Computed values

Crystal & Space group & Method & Remark & Result \\
\hline
K2ThF6 & P-62m, hexagonal & DFT (r2SCAN) & signs depend on the cell's orientation & Pockels coefficient (r11) 1.00 pm/V \\
BiScSe3 & R3m, rhombohedral & r²SCAN and r²SCAN+rVV10 & signs depend on the cell's orientation & Pockels coefficient (r33) 17.0 pm/V; Pockels coefficient (r22) -7.75 pm/V; Pockels coefficient (r51) -5.09 pm/V; Pockels coefficient (r13) 0.00 pm/V \\
LuY3O6 & C2 & DFT (r2SCAN) & signs depend on the cell's orientation & Pockels coefficient (r12) 0.18 pm/V; Pockels coefficient (r61) 0.13 pm/V; Pockels coefficient (r22) 0.13 pm/V; Pockels coefficient (r43) -0.10 pm/V; Pockels coefficient (r63) 0.04 pm/V; Pockels coefficient (r41) -0.04 pm/V \\
Mg2ZnO3 & Cmc2_1, orthorhombic & DFT (r2SCAN) & signs depend on the cell's orientation & Pockels coefficient (r33) 3.18 pm/V; Pockels coefficient (r13) -1.27 pm/V; Pockels coefficient (r23) -1.20 pm/V; Pockels coefficient (r51) -1.01 pm/V; Pockels coefficient (r42) -0.92 pm/V \\
MgAl2Se4 & I-4, tetragonal & r²SCAN and r²SCAN+rVV10 & signs depend on the cell's orientation & Pockels coefficient (r41) -1.51 pm/V; Pockels coefficient (r63) -1.29 pm/V; Pockels coefficient (r13) 0.32 pm/V; Pockels coefficient (r51) 0.21 pm/V \\
SrCaB5O9Cl·H2O & P1, triclinic & DFT (r2SCAN) & signs depend on the cell's orientation & Pockels coefficient (r41) -0.99 pm/V; Pockels coefficient (r31) -0.95 pm/V; Pockels coefficient (r23) 0.84 pm/V; Pockels coefficient (r21) -0.62 pm/V; Pockels coefficient (r33) -0.35 pm/V; Pockels coefficient (r53) -0.32 pm/V \\
Se2S & P2_1, monoclinic & r²SCAN and r²SCAN+rVV10 & signs depend on the cell's orientation & Pockels coefficient (r32) -0.19 pm/V; Pockels coefficient (r12) -0.03 pm/V \\
RbBe2(BO3)F2 & R32 & DFT (r2SCAN) & signs depend on the cell's orientation & Pockels coefficient (r11) -0.47 pm/V; Pockels coefficient (r41) 0.09 pm/V \\
CaTeO3 & P21 & DFT (r2SCAN) & signs depend on the cell's orientation & Pockels coefficient (r63) 0.38 pm/V; Pockels coefficient (r12) 0.03 pm/V \\
Tl3NbS4 & I-43m & r²SCAN and r²SCAN+rVV10 & signs depend on the cell's orientation & Pockels coefficient (r41) -0.83 pm/V \\
ZnBeGe2N4 & I-4, tetragonal & DFT (r2SCAN) & signs depend on the cell's orientation & Pockels coefficient (r41) 0.15 pm/V; Pockels coefficient (r63) 0.14 pm/V; Pockels coefficient (r13) -0.10 pm/V; Pockels coefficient (r51) -0.05 pm/V \\
Pb2(BO3)Br & P321, trigonal & DFT (r2SCAN) & signs depend on the cell's orientation & Pockels coefficient (r11) 2.96 pm/V; Pockels coefficient (r41) 0.36 pm/V \\
AgInSiS4 & I-4, tetragonal & DFT (r2SCAN) & signs depend on the cell's orientation & Pockels coefficient (r41) 4.58 pm/V; Pockels coefficient (r63) 3.48 pm/V; Pockels coefficient (r13) -3.18 pm/V; Pockels coefficient (r51) -3.01 pm/V \\
Bi2O2(SO3) & P1 & DFT (r2SCAN) & signs depend on the cell's orientation & Pockels coefficient (r13) 3.29 pm/V; Pockels coefficient (r53) -2.46 pm/V; Pockels coefficient (r12) 2.34 pm/V; Pockels coefficient (r62) -2.24 pm/V; Pockels coefficient (r32) 1.98 pm/V; Pockels coefficient (r33) -1.56 pm/V \\
LaZrF7 & P2_1, monoclinic & DFT (r2SCAN) & signs depend on the cell's orientation & Pockels coefficient (r41) -0.03 pm/V; Pockels coefficient (r12) -0.02 pm/V \\
orthorhombic lanthanum dititanate & Cmc2_1, orthorhombic & DFT (r2SCAN) & signs depend on the cell's orientation & Pockels coefficient (r33) -16.6 pm/V; Pockels coefficient (r51) -16.1 pm/V; Pockels coefficient (r13) -11.9 pm/V; Pockels coefficient (r23) -3.57 pm/V; Pockels coefficient (r42) 2.41 pm/V \\
Na5Pr4Ge4O16F & I-4, tetragonal & DFT (r2SCAN) & signs depend on the cell's orientation & Pockels coefficient (r63) 0.71 pm/V; Pockels coefficient (r13) -0.25 pm/V; Pockels coefficient (r51) 0.25 pm/V; Pockels coefficient (r41) 0.22 pm/V \\
LaMoO4Br & Pc, monoclinic & DFT (r2SCAN) & signs depend on the cell's orientation & Pockels coefficient (r51) 0.03 pm/V; Pockels coefficient (r31) 0.02 pm/V; Pockels coefficient (r11) -0.01 pm/V; Pockels coefficient (r53) -0.01 pm/V \\
zinc(II) sulfide & P3m1, trigonal & DFT (r2SCAN) & signs depend on the cell's orientation & Pockels coefficient (r33) -2.03 pm/V; Pockels coefficient (r13) 0.96 pm/V; Pockels coefficient (r51) 0.96 pm/V; Pockels coefficient (r22) 0.00 pm/V \\
sulvanite Cu3NbTe4 & P-43m, cubic & r²SCAN and r²SCAN+rVV10 & signs depend on the cell's orientation & Pockels coefficient (r41) 1.24 pm/V \\
Pr4NS3Cl3 & P6_3mc, hexagonal & DFT (r2SCAN) & signs depend on the cell's orientation & Pockels coefficient (r33) -4.56 pm/V; Pockels coefficient (r13) 0.77 pm/V; Pockels coefficient (r51) 0.22 pm/V \\
Sn2SeS3 & Cm, monoclinic & r²SCAN and r²SCAN+rVV10 & signs depend on the cell's orientation & Pockels coefficient (r62) 0.10 pm/V; Pockels coefficient (r21) -0.09 pm/V; Pockels coefficient (r51) -0.07 pm/V; Pockels coefficient (r33) -0.05 pm/V \\
MgZnSeS & P3m1 & DFT (r2SCAN) & signs depend on the cell's orientation & Pockels coefficient (r22) 1.53 pm/V; Pockels coefficient (r13) 0.61 pm/V; Pockels coefficient (r51) 0.43 pm/V; Pockels coefficient (r33) -0.06 pm/V \\
Zr2TiPt4Sb4 & I-42m & DFT (r2SCAN) & signs depend on the cell's orientation & Pockels coefficient (r41) 1.18 pm/V; Pockels coefficient (r63) 1.04 pm/V \\